When P on N's site at the inversion domain boundary of the type IDB* on (10-10) in indium mononitride in P6₃mc, No. 186 (q = 0) is calculated with r²SCAN, the net atomic charge of P from Bader analysis, site nearest the fault plane is -1.14 e, the shortest interatomic distance from P at the site adjacent to the fault plane (closest site) is 2.416 Å, the QTAIM charge of P at a site remote from the fault is -1.10 e, the P nearest-neighbour distance far from the fault plane is 2.432 Å and the relaxation volume Ω_rel in the bulk-like region distant from the fault is 15.9 Å³.
When interstitial C neighboring P incorporated on the C sublattice in 4H-carborundum (4H polytype, charge +1, on the C site with 4 Si at 1.89 Å, atom: P with 1 C at 1.87 Å and 4 Si at 2.14 to 2.28 Å, part of the defect) is calculated with r²SCAN, the net Bader charge on P in the ground state is -1.27 e.
We ran r²SCAN on an P atom inserted into amorphous Ta₂N (relaxed from the largest voids, site-averaged) (remark: a learned potential made the glass) and found that its q_Bader(P) at the energy minimum is -1.49 e, its VB(P), relaxed site is 18.3 Å³, its P magnetic moment at the energy minimum is 0.0 μB and its d_min(P–X) at rest, X = any neighbouring atom is 2.47 Å.
When interstitial P in indium monophosphide (charge -1, atom: P with 1 P at 2.18 Å and 2 In at 2.46 to 2.50 Å, part of the defect) is calculated with r²SCAN, the net Bader charge on P in the ground state is -0.61 e and the change in P Bader charge relative to the perfect crystal is 0.21 e.
We ran r²SCAN (VASP) on P on Ge's site at the intrinsic stacking fault on (111) in Ge in Fd-3m (charge +1) and found that its net atomic charge of P from Bader analysis, site nearest the fault plane is -0.6 e, its minimum P–Ge separation for the site nearest the fault plane is 2.429 Å, its P off-site displacement (site nearest the fault plane) is 0.01 Å, its QTAIM charge of P at a site remote from the fault is -0.6 e, its distance from P to its nearest Ge neighbor in the bulk-like region far from the fault is 2.432 Å and its P off-site displacement (far from the fault plane) is 0.00 Å.
When interstitial H neighboring P incorporated on the N sublattice in gallium mononitride (charge +1, atom: P with 4 Ga at 2.18 to 2.25 Å, part of the defect) is calculated with r²SCAN, the net Bader charge on P in the ground state is -1.02 e.
We ran r²SCAN on r²SCAN+rVV10 geometries on a P atom (bonded to 3 O and C) of intact adsorbed BuPO3H2 on monoclinic HfO₂(1̄11) hydroxylated to 2.3 bridged and 2.3 terminal OH groups/nm² (adsorption density 0.76 nm⁻²) (remark: at best metastable, as a reacted form is lower) and found that its net Bader charge of the phosphorus atom in the ground state is 3.52 e, its net Bader charge of the core-ionized phosphorus atom, core-hole charge included is 2.83 e and its gain in QTAIM electron population of the adsorbate due to the core hole (exaggerates the charge transfer) is 0.16.
When P on Ti's site in amorphous Ti42C17N41 (mean over sites) is calculated with r²SCAN (remark: a learned potential made the glass), the Bader partial charge of phosphorus is 2.49 e, the volume enclosed by the zero-flux surfaces around P is 7.5 Å³, the P magnetic moment is 0.0 μB and the nearest-neighbor distance of P is 1.64 Å.